Computed values

Compound, System, Theory, Remark, Result
GaN(0001) with F:Ga(top) = 3:4, "ligand transfer F* + Si(CH3)4 → CH3* + SiF(CH3)3, which hands CH3 to a top Ga atom (originally bonded to 3 N and 3 F), in-plane supercell area: 1.40 nm2", r²SCAN+rVV10, the polar slab has an unscreened field, transition-state Bader charge of the reacting Ga atom 1.57 e; transition-state Bader charge of the reacting F atom -0.78 e; transition-state Bader charge of the reacting Si atom 2.84 e; transition-state Bader charge of the reacting C atom -0.47 e
β-Ga2O3(010) slab with a fluorinated surface holding 11.6 F per nm², "ligand transfer F* + PCl3 → Cl* + PFCl2, which hands Cl to a top Ga atom (originally bonded to 3 F and 2 O), in-plane supercell area: 1.37 nm2", r²SCAN+rVV10, "the surface is metastable, as it has a lower form", transition-state Bader charge of the reacting Ga atom 2.00 e; transition-state Bader charge of the reacting F atom -0.70 e; transition-state Bader charge of the reacting P atom 1.65 e; transition-state Bader charge of the reacting Cl atom -0.45 e